According to DFT-r2SCAN, Fe5Ge in P-3m1 has a net magnetic moment μ of 2.15 μ_B/atom. According to r²SCAN+rVV10, MoMnIrGe in Imm2 (remark: doubtful) has a net magnetic moment μ of 0.52 μ_B/atom. At the MS2 level, MoNiCuAl in F-43m shows a net magnetic moment μ of 0.28 μ_B/atom. At the DFT-HSE06 level, CoMo in Pm-3m (remark: not the ground state) shows a net magnetic moment μ of 1.25 μ_B/atom. At the DFT-HSE06 level, NiCo in Pm-3m shows a net magnetic moment μ of 1.40 μ_B/atom. In the lab, NiCo (Fm-3m) shows a saturation moment per atom of 1.2 μB (extrapolated to 0 K and infinite field, magnetic induction). According to DFT-HSE06, Sc3CoNiPt in I4/mmm has a net magnetic moment μ of 0.20 μ_B/atom. At the DFT-r2SCAN level, Au2Ni3 in I4/mmm (at 3 GPa) shows a net magnetic moment μ of 0.31 μ_B/atom. At the DFT-r2SCAN level, ordered Zr0.5Ti0.5Zn2 in F-43m (+2.25% biaxial strain in the (001) plane, other dimensions held) shows a net magnetic moment μ of 0.44 μ_B/atom.